First-principles data

Formula  Symmetry  Case  Method  Remark  Result
Fr₂NaFeCl₆ (francium sodium iron chloride)  Fm-3m  Ti_Fe, 1 in every 4 substituted  r²SCAN  doubtful: the moment doesn't fit the electron count, so bands are partly filled on this k-mesh  calculated widest band gap in the vicinity of the Fermi level 1.730 eV; calculated ε(lowest unoccupied) − ε(highest occupied) 0.000 eV
Sc₂Ni₄GaGe₃ (scandium nickel gallium germanide)  P-4m2  Zn_Ge (4-fold site), 1 in every 12 substituted  r²SCAN+SOC  -  substitution energy E_sub 0.60 eV